{"formula": "Li2GaBS4", "sg": "No. 82", "xc": "HSE06", "calculated direct band gap [eV]": 3.98}
{"formula": "Au3Ta7O19", "sg": "No. 176", "xc": "HSE06", "calculated direct band gap [eV]": 2.51, "calculated band gap in the presence of spin-orbit coupling [eV]": 1.91}
{"formula": "Ag2CdGeTe2Se2", "sg": "C2", "xc": "HSE06", "calculated direct band gap [eV]": 0.96}
{"formula": "AgPS3", "sg": "No. 12", "xc": "HSE06", "calculated direct band gap [eV]": 2.67}
{"formula": "HoCrTeO6", "sg": "No. 163", "xc": "r²SCAN+U+rVV10", "remark": "4f levels left out", "calculated direct band gap [eV]": 3.35}
{"formula": "PtSi3P2", "sg": "No. 1", "xc": "HSE06", "calculated direct band gap [eV]": 1.70}
{"formula": "CdGeAsP", "sg": "No. 24", "xc": "HSE06", "calculated direct band gap [eV]": 1.05}
{"formula": "Al2GeTe", "sg": "No. 122", "xc": "HSE06+D3", "calculated direct band gap [eV]": 1.56, "ρ [g/cc]": 4.10, "decomposition energy ΔEd (compound minus competing phases) [meV per atom]": 25}